Compound	Space group	System	Functional	net spin magnetic moment per cell [μB]	Largest atomic spin magnetic moment [μB]
CsMnF₄	P4/n, no. 85	Zn_Mn center, substituted fraction x = 1/4	r²SCAN	11	3.313